compound, symmetry, system, method, result
orthorhombic ordered Ba1.5Sr0.5S3, Imm2, -, PET-OMat-S+D3(BJ) (machine-learned potential), polycrystalline shear modulus in the Voigt-Reuss-Hill approximation 17.51 GPa; E_VRH 45.74 GPa; largest normal-mode wavenumber at the simulation cell's Brillouin-zone center 473.1 cm^-1; Poisson's ratio νH in the Hill approximation 0.306; aggregate compressional wave velocity VP 3.862 km s⁻¹; shear sound speed (polycrystalline) 2.042 km s⁻¹
(010) orthorhombic ordered W0.5Mo0.5 surface, Cmmm, 6.7 Å film, PBE, DOS within ~0.2 eV of EF 0.965 states/eV per atom
monoclinic HfSnO4, P2/c, -, PBE, volume 14.3 A^3/atom
tetragonal ordered PbS0.5Se0.5, P4/nmm, "neutral Cu at an interstitial site, 32-atom cell", rev-vdW-DF2, greatest distance moved by any host atom 0.249 Å